Simulation summary

Within PBE, ordered ScIn₀.₅Al₀.₅O₃ [Cm] is found to have an E_form of -2.92 eV per atom.

Within r2SCAN, neutral V_O (next to 1 H) in KH₂PO₃S [Cm] (32-site supercell, all Δμ = 0 relative to the elemental phases) is found to have an E_f of 3.64 eV.

Within PBE, the (100) surface plane of CsMoFeP₂ [I-4m2] (7.9 Å thick film) is found to have a mean nearest-neighbour (NN) spacing of 2.573 Å, a z_max − z_min of the slab's atomic positions of 5.962 Å and a minimum distance between any two atoms of 2.187 Å.

The (100) surface plane of ordered CdS₀.₄Se₀.₄Te₀.₂ [I-4m2] (6.5 Å thick film) was studied in PBEsol, where its mean nearest-neighbour (NN) spacing equals 2.552 Å, its z_max − z_min of the slab's atomic positions equals 5.022 Å and its minimum distance between any two atoms equals 2.478 Å.

ordered MgSn₀.₂₅Si₀.₂₅Ge₀.₅O₃ [P1] was studied in PBEsol, where its volumetric mass density equals 4.374 g/cm3, its mean nearest-neighbour (NN) spacing equals 1.810 Å, its length of lattice vector a equals 6.013 Å, its cell parameter along the b axis equals 6.491 Å, its lattice parameter c equals 6.679 Å and its average nearest-neighbor distance around Sn (CN = 6) equals 2.110 Å.

ordered NaMg₀.₅Zn₀.₅As [P-4m2] (-2% biaxial strain in the (001) plane) was studied in PBEsol, where its length of lattice vector a equals 4.138 Å and its lattice parameter c equals 7.207 Å.

Within PBEsol, neutral V_Zr in ZrNbN₂ [P3m1] (36-site supercell, all Δμ = 0 relative to the elemental phases) is found to have an E_f of 2.24 eV.

Si substituting for Sb in CrSb2 [Pnnm] (1 in 16) was studied in PBE (remark: not the ground state), where its length of lattice vector a equals 6.032 Å, its cell parameter along the b axis equals 6.878 Å, its lattice parameter c equals 3.335 Å, its ⟨d⟩ from the doped site to its 4 NNs equals 2.608 Å and its volumetric strain based on volume per atom equals -2.736 %.

A (100) film of ScIn₃Te₄ (roughly 8 Å in thickness, outermost Te sites occupied by S) was studied in HSE06, where its ionisation energy equals 5.90 eV.

Within PET-MAD-S 1.6 (machine-learned potential), GaAl2Sb2As [Imm2] is found to have an E_form of -0.32 eV per atom.

The (11-20) surface plane of InGaAlP₃ [P3m1] (8.0 Å thick film) was studied in WC, where its theoretical E_gap equals 1.36 eV.

Within PBEsol, the (11-20) surface of In3As2Sb [P3m1] (4.4 Å film) is found to have an ionisation energy of 5.01 eV.

W6Mo [R-3] was studied in MACE-MPA-0 (machine-learned potential), where its E_form equals 0.00 eV per atom.

Within PBEsol, neutral V_Cu in copper diphosphide [P2₁/c] (P-rich case, periodic cell with 24 atoms) is found to have an E_f of 0.52 eV.

A sheet of antimony(III) sulfide [Pnma] (layer number N = 1) was studied in HSE06, where its theoretical minimum vertical band gap equals 1.896 eV. Experiment gives bulk Sb2S3 (Pnma) a smallest direct gap of 1.72 eV (single crystal, optical absorption).

CsLaAsCl [R3m] was studied in PBEsol, where its length of lattice vector a equals 4.442 Å and its lattice parameter c equals 24.36 Å.